DFT results

Compound	Case	Theory	Remark	Result
clean Ge(001)-2x1	reaction SiH3CH3(g) → SiH2CH3* + H* (dissociative adsorption; SiH2CH3 goes to the Ge atom and H to the B atom) at the two atoms of one dimer (bare Ge and bare B), 2.56 nm² cell	r2SCAN+rVV10	this method missed its lab check on barriers; a barrierless path may exist; a higher saddle may lie on the way; a lower path may exist; the saddle covers only a later part of the step; the saddle covers only part of the step; the saddle may be that of another motion	reverse barrier 1.18 eV
(110) face of GaAs with no preadsorbed species	etch step COF2(g) → COF (on 1 As) + F (on 1 Ga) (COF2 breaking its C-F bond), 1.35 nm² cell	HSE06-D3(BJ)//r2SCAN+rVV10	not checked against measurements; the path starts from an adduct; the saddle covers only a later part of the step; the saddle covers only part of the step	reverse barrier 0.76 eV
an O vacancy near the interface of Al2O3 on 4H-SiC(0001)	3.4 Å into the amorphous Al2O3 from interface 1, the Si face, (0001), of 4H-SiC against Al2O3, total charge +1, reaction: H in the O vacancy → the vacancy + H on a nearby anion	r²SCAN	one path at one site in one model; may include a change elsewhere in the stack; more than one step, with one saddle converged; the products have a lower arrangement; not checked against measurements	reverse barrier 1.23 eV
O monovacancy near the interface of Al$_{2}$O$_{3}$-capped, As-terminated GaAs(001)	2.5 Å into the amorphous Al2O3 from interface 1, the upper As-terminated (001) face of GaAs against Al2O3, total charge +1, reaction: H in the O vacancy → the vacancy + H on a nearby anion	HSE06	one path at one site in one model; the products have a lower arrangement; not checked against measurements	reverse barrier 0.69 eV; reaction energy (final less initial state) 1.41 eV
Al(111) surface, no adsorbates or surface termination groups	reaction Si2H6 → SiH3* + SiH3* (dissociative adsorption), 1.10 nm² cell	r2SCAN+rVV10	this method missed its lab check on barriers; a lower path may exist; other bonds change too	reverse barrier 1.17 eV
H-saturated Si(100)-2×1 (two H per dimer, one on each Si)	reaction Si-H* + SiH3Me → Si-SiH2Me* + H2 (ligand exchange on a hydrogen-ended surface), 1.18 nm² cell	HSE06-D3(BJ)//r2SCAN+rVV10	not checked against measurements; a lower path may exist; a state may be no true minimum	reverse barrier (from the adsorbed products) 2.44 eV
β-Si$_{3}$N$_{4}$(0001) with 6.0 × 10^14 cm⁻² NH$_{2}$ and 6.0 × 10^14 cm⁻² NH	etch step (*N)2(*NH)Si(NH2) + HF(g) → (*N)(*NH)SiF(NH2) + *NH (HF breaking the Si-N back bond (to *N)), 1.50 nm² cell	HSE06-D3(BJ)//r2SCAN+rVV10	r2SCAN+rVV10 missed its lab check on barriers; a higher saddle may lie on the way	reverse barrier 1.18 eV
•C≡Si3 defect near the interface of SiO$_{2}$ on polar-face 4H-SiC in model 2	0.8 Å into the 4H-SiC from interface 2, the C face, (000-1), of 4H-SiC against SiO2, total charge 0, reaction: C• + H2 → C-H + H	HISS	one path at one site in one model; the same calculation in HSE06 missed its lab check	reverse barrier 0.34 eV
wurtzite ZnO(10-10), fluorinated, F coverage 11.9 nm⁻²	etch step HF(g) → F (on 3 Zn) + H (on 1 O), with the surface's O-Zn parted (HF splitting its H-F bond, starting over Zn and O), 1.34 nm² cell	HSE06-D3(BJ)//r2SCAN+rVV10	not checked against measurements; a higher saddle may lie on the way; a lower path may exist; the saddle covers only a later part of the step; the saddle covers only part of the step; the surface is metastable, as it has a lower form	reverse barrier 0.09 eV
hydroxylated monoclinic ZrO$_{2}$(001) with 7.5×10¹⁴ cm⁻² bridging OH groups	reaction O-H* + HfCl4 → O-HfCl3* + HCl (first ligand exchange), 1.07 nm² cell	rev-vdW-DF2//r2SCAN+rVV10	r2SCAN+rVV10 missed its lab check on barriers; a higher saddle may lie on the way; a lower path may exist; the saddle covers only a later part of the step; the saddle covers only part of the step	reverse barrier (from the adsorbed products) 0.60 eV
a-ZrO$_{2}$/a-Al$_{2}$O$_{3}$ interface with a nearby oxygen vacancy	5.4 Å into the amorphous ZrO2 from interface 1, total charge 0, reaction: the O vacancy + H2 → 2 H on its cations	HISS	one path at one site in one model; the H2 is bound to the site; a doubtful saddle; no saddle lies above both ends; more than one step, with one saddle converged; not checked against measurements	reverse barrier 1.76 eV
trivalent Ge center back-bonded to two Ge atoms and one O atom near the Ge(001)/HfO$_{2}$ interface	0.4 Å into the Ge from interface 2, the lower (001) face of Ge against HfO2, total charge -1, reaction: Ge-H + H in a bond of the channel → bare Ge + H2	HISS	one path at one site in one model; the bonds that change differ from those named; may include a change elsewhere in the stack; the products have a lower arrangement; not checked against measurements	reverse barrier 1.54 eV